Q: What does GGA-PBEsol give for Sr$_{2}$FeCuO$_{6}$ in Fm$\bar{3}$m, No. 225 ([111] axis strained uniaxially by +2.4%)?
A: The density of states within about 0.2 eV of the Fermi level is 0.444 states/eV per atom, the spin polarisation near the Fermi level is -37.85 %, the largest spin moment on one atom is 2.316 μB and the energy relative to the unstrained cell is 3.919 meV/atom.

Task: estimate the r2SCAN meta-GGA result for BaAg$_{5}$ in P6/mmm, No. 191 (remark: doubtful).
Answer: density of states within about 0.2 eV of the Fermi level 0.504 states/eV per atom

Q: What does MS2 give for TaVCSi in R3m, No. 160?
A: The density of states within about 0.2 eV of the Fermi level is 0.881 states/eV per atom and the mean Fermi velocity is 3.525 10⁵ m/s.

Q: What does DFT-LDA give for α-Sn in Fd-3m (-0.5% biaxial strain in the (001) plane)?
A: The density of states within about 0.2 eV of the Fermi level is 0.076 states/eV per atom.

Q: What does rev-vdW-DF2 give for TlBiMo2O6 in Pmm2 (-3% biaxial strain in the (100) plane)?
A: The density of states within about 0.2 eV of the Fermi level is 0.342 states/eV per atom and the mean in-plane stress, positive in tension is -12.51 GPa.

Q: What does GGA-PBEsol give for IrPt$_{3}$Si$_{4}$ in Pm, No. 6?
A: The density of states within about 0.2 eV of the Fermi level is 0.226 states/eV per atom.

Task: estimate the GGA-PBE result for TiCuAl2 in Imm2.
Answer: density of states within about 0.2 eV of the Fermi level 0.880 states/eV per atom, mean Fermi velocity 3.246 10⁵ m/s, spin polarisation near the Fermi level -3.24 %, largest spin moment on one atom 0.134 μB, Drude plasma energy (mean over directions) 4.675 eV and resistivity times mean free path, ρλ (mean over directions) 9.037 10⁻¹⁶ Ω m²

Q: What does r2SCAN meta-GGA give for MoReS$_{2}$Se$_{2}$ in P$\bar{6}$m2, No. 187 (biaxial ε$_{∥}$ = +1%, (0001) plane)?
A: The density of states within about 0.2 eV of the Fermi level is 0.554 states/eV per atom.

Task: estimate the DFT-LDA result for TiCu in R$\bar{3}$m, No. 166.
Answer: density of states within about 0.2 eV of the Fermi level 1.114 states/eV per atom

Task: estimate the GGA-PBE result for LuFeCrO$_{4}$ in R3m, No. 160 ([0001] axis strained uniaxially by +2.4%).
Answer: density of states within about 0.2 eV of the Fermi level 0.645 states/eV per atom, spin polarisation near the Fermi level -58.67 %, largest spin moment on one atom 3.692 μB, energy relative to the unstrained cell 3.659 meV/atom and uniaxial stress, positive in tension 3.825 GPa

Task: estimate the MS2 result for PbIn in R$\bar{3}$m, No. 166.
Answer: density of states within about 0.2 eV of the Fermi level 0.446 states/eV per atom and mean Fermi velocity 12.57 10⁵ m/s

Q: What does PBEsol+U give for cubic perovskite strontium cobaltite?
A: The density of states within about 0.2 eV of the Fermi level is 0.550 states/eV per atom, the spin polarisation near the Fermi level is -60.56 % and the largest spin moment on one atom is 2.497 μB.
Measurements on SrCoO3 (Pm-3m) find an ordered moment of 2.1 μB (cubic perovskite, polycrystal, for Co, electrochemical synthesis).